DFT results

We ran r²SCAN on Rh4IrAl5 (P4/mmm) and found that its real part of the dielectric function at 633 nm is 1.1 and its imaginary dielectric function ε2(633 nm) is 14.

We ran r²SCAN on CaFeRhC2 (I-4m2) and found that its real part of the dielectric function at 633 nm is 4.6 and its imaginary dielectric function ε2(633 nm) is 15.

When monoclinic Na3Tl2TaSe6 (C2/m, monoclinic) is calculated with r²SCAN+rVV10, the real part of the dielectric function at 633 nm is 3.0 and the imaginary dielectric function ε2(633 nm) is 4.3.

When orthorhombic Sr2PtGe3 (Pmm2, orthorhombic) is calculated with r²SCAN, the real part of the dielectric function at 633 nm is 3.7 and the imaginary dielectric function ε2(633 nm) is 18.

We ran r²SCAN on tetragonal Ni3Pt2 (I4/mmm, tetragonal) and found that its real part of the dielectric function at 633 nm is -17 and its imaginary dielectric function ε2(633 nm) is 20.

We ran r²SCAN on monoclinic Y3Ga2Si2 (C2/m, monoclinic) and found that its real part of the dielectric function at 633 nm is 7.9 and its imaginary dielectric function ε2(633 nm) is 16.

When orthorhombic ordered LaIn1.5Al0.5 (Fmmm, orthorhombic) is calculated with r²SCAN, the real part of the dielectric function at 633 nm is -5.4 and the imaginary dielectric function ε2(633 nm) is 21.

When monoclinic Ca2Pt2InSn3 (Cm, monoclinic) is calculated with r²SCAN, the real part of the dielectric function at 633 nm is 1.4 and the imaginary dielectric function ε2(633 nm) is 19.

We ran r²SCAN on orthorhombic CoInGa2 (Cmcm, orthorhombic) and found that its real part of the dielectric function at 633 nm is 13 and its imaginary dielectric function ε2(633 nm) is 29.

When orthorhombic CaIn4Ga2 (Cmmm, orthorhombic) is calculated with r²SCAN, the real part of the dielectric function at 633 nm is -23 and the imaginary dielectric function ε2(633 nm) is 29.

When CoSi4 (P3121) is calculated with r²SCAN, the real part of the dielectric function at 633 nm is 24 and the imaginary dielectric function ε2(633 nm) is 28.

When tetragonal Ca2RhPd3As4 (P-4m2, tetragonal) is calculated with r²SCAN, the real part of the dielectric function at 633 nm is -7.8 and the imaginary dielectric function ε2(633 nm) is 11.

We ran r²SCAN on YbPt4Hg (F-43m) and found that its real part of the dielectric function at 633 nm is 4.0 and its imaginary dielectric function ε2(633 nm) is 22.

When tetragonal Er2Pd2In (P4/mbm, tetragonal) is calculated with r²SCAN, the real part of the dielectric function at 633 nm is -3.0 and the imaginary dielectric function ε2(633 nm) is 13.

When cubic MgPdAgAu (F-43m, cubic) is calculated with r²SCAN, the real part of the dielectric function at 633 nm is -8.3 and the imaginary dielectric function ε2(633 nm) is 6.7.

We ran r²SCAN on cubic CaAg (Pm-3m, cubic) and found that its real part of the dielectric function at 633 nm is -10 and its imaginary dielectric function ε2(633 nm) is 8.9.

We ran r²SCAN on tetragonal MgNiBi (P4/nmm, tetragonal) and found that its real part of the dielectric function at 633 nm is 9.2 and its imaginary dielectric function ε2(633 nm) is 10.

When rhombohedral SrPt2Ga (R-3m, rhombohedral) is calculated with r²SCAN, the real part of the dielectric function at 633 nm is -5.9 and the imaginary dielectric function ε2(633 nm) is 13.

We ran r²SCAN on tetragonal Hf3Ge2 (P4/mbm, tetragonal) and found that its real part of the dielectric function at 633 nm is 5.5 and its imaginary dielectric function ε2(633 nm) is 15.

We ran r²SCAN on FePt5 (P-62m) and found that its real part of the dielectric function at 633 nm is -14 and its imaginary dielectric function ε2(633 nm) is 25.

We ran r²SCAN on orthorhombic Sr3Tl2Pb (Cmmm, orthorhombic) and found that its real part of the dielectric function at 633 nm is -9.6 and its imaginary dielectric function ε2(633 nm) is 7.0.

When G-phase Mg6Ni16Si7 is calculated with r²SCAN, the real part of the dielectric function at 633 nm is -9.5 and the imaginary dielectric function ε2(633 nm) is 16.

We ran r²SCAN on rhombohedral Ni3PtGa3Al (R3, rhombohedral) and found that its real part of the dielectric function at 633 nm is 6.2 and its imaginary dielectric function ε2(633 nm) is 21.

We ran r²SCAN on tetragonal PtGaAl4 (I41/amd, tetragonal) and found that its real part of the dielectric function at 633 nm is 13 and its imaginary dielectric function ε2(633 nm) is 14.

We ran r²SCAN on tetragonal Ag4Zn3Al (I4/mmm, tetragonal) and found that its real part of the dielectric function at 633 nm is -15 and its imaginary dielectric function ε2(633 nm) is 16.

We ran r²SCAN on tetragonal LiBaIn (I4/mmm, tetragonal) and found that its real part of the dielectric function at 633 nm is -7.3 and its imaginary dielectric function ε2(633 nm) is 23.

We ran r²SCAN on tetragonal Nb2IrSi2 (P4/mbm, tetragonal) and found that its real part of the dielectric function at 633 nm is 13 and its imaginary dielectric function ε2(633 nm) is 21.

When Ce3AlC (Pm-3m) is calculated with r²SCAN, the real part of the dielectric function at 633 nm is -1.3 and the imaginary dielectric function ε2(633 nm) is 18.

We ran r²SCAN+rVV10 on Cu3HfTe4 (P-43m) and found that its real part of the dielectric function at 633 nm is 7.9 and its imaginary dielectric function ε2(633 nm) is 0.73.

We ran r²SCAN on monoclinic Ba3Ge4Si2 (C2/m, monoclinic) and found that its real part of the dielectric function at 633 nm is 13 and its imaginary dielectric function ε2(633 nm) is 10.

When orthorhombic BaGaN (Pmma, orthorhombic) is calculated with r²SCAN+rVV10, the real part of the dielectric function at 633 nm is 6.2 and the imaginary dielectric function ε2(633 nm) is 4.5.

We ran r²SCAN on monoclinic AgIn4Bi (C2/m, monoclinic) and found that its real part of the dielectric function at 633 nm is -31 and its imaginary dielectric function ε2(633 nm) is 25.